Calculations on monoclinic RbC4O3SF9 (space group P21/c) with r2SCAN + spin-orbit coupling yield a spin splitting of the valence band of 0.00 meV, a linear-in-k valence-band spin-splitting parameter of 0.00 eV Å, a spin splitting of the conduction band of 0.00 meV and a coefficient α of the linear-in-k spin splitting in the conduction band of 0.00 eV Å.
With HSE06, we obtain for monoclinic GaVF4 (space group C2/c) a largest absolute integrated magnetization in any V atomic sphere of 1.55 Bohr magnetons.
Calculations on hexagonal Ti2Ni12P7 (space group P-6) with r2SCAN yield a resistivity × MFP, worst axis of 60.1 ×10⁻¹⁶ Ω m².
With r2SCAN, we obtain for Na8As2S (space group C2/m) a Na–S nearest-neighbor distance of 2.73 Å and a Na–As nearest-neighbor distance of 2.93 Å.
With r2SCAN+rVV10, we obtain for cubic CsRbKBi (space group F-43m) a VB1–VB2 splitting of 0.00 eV.
Calculations on trigonal KNiRhBr6 (space group P312) with r2SCAN+U+rVV10 yield an average QTAIM charge of K of 0.86 e, an average QTAIM charge of Ni of 1.02 e, an average QTAIM charge of Rh of 0.75 e and an average QTAIM charge of Br of -0.44 e.
With r2SCAN+rVV10, we obtain for monoclinic Ca3MgNi2 (space group C2/m) (remark: elastically unstable) an elastic stiffness C46 of -13.9 GPa.
Calculations on Ti8CrGa2 (space group Immm) with r2SCAN yield a resistivity × MFP, worst axis of 42.7 ×10⁻¹⁶ Ω m².